Calculated properties

| Crystal | Symmetry | Case | Theory | Remark | Result |
|---|---|---|---|---|---|
| additional Ni atom in BPSG containing three B and two P atoms for every 14 Si atoms | - | charge 0, mean over cells' lowest sites | r2SCAN | this method missed its lab check; the glass is a bond-switching model | distance between Ni and the closest atom 1.83 Å |
| cubic gallium arsenide (GaAs) | F4̄3m | Ni-on-Ga substitution at the As-core perfect 60° dislocation, Burgers vector 1/2⟨110⟩, line along ⟨110⟩, glide plane (111), core structure: glide set, with a 5/7 ring and a single period, one defect per 16.0 Å of line | r2SCAN | an electronic state is unsure | nearest-neighbour distance of Ni in the bulk, charge state -1 2.35 Å; Lowdin charge of Ni, bulk defect in charge state -1 0.81 e; m_Hirshfeld(Ni) in the bulk, q = -1 1.25 μB |